Calculated properties

Cs₂Cd₂SnTe₄ (space group C2/m) by SevenNet-l3i5 (machine-learned potential) => volume 40.3 Å³ per atom
Sn4Hg2Se3Te3 (space group Pm) by HSE => calculated band gap 0.82 eV
Pt2B (space group P63/mmc), (10-11) surface, 7.3 Å film by GGA-PBEsol => work function 5.37 eV
WSTe (space group P6₃mc) by rev-vdW-DF2 => calculated band gap 0.59 eV
holmium orthophosphate (HoPO₄), (110) slab, ~10 Å thick by GGA-PBEsol => net moment 0.67 μB per atom
BaLaF₅ (space group C2/c) by HSE => lattice constant a 4.537 Å, lattice constant b 16.81 Å, lattice constant c 6.154 Å
BaOsCoO₆ (space group P312), (112̄0) surface plane, 5.1 Å thick film by HSE12 => calculated band gap 2.62 eV
W₃VS₇Te (space group P3m1), neutral vacant W site (Va_W) (site 3 of 3), relative to the pure elements, supercell of 36 atoms by DFT-LDA (remark: doubtful: it includes the strain energy of another functional's geometry) => defect formation energy 6.12 eV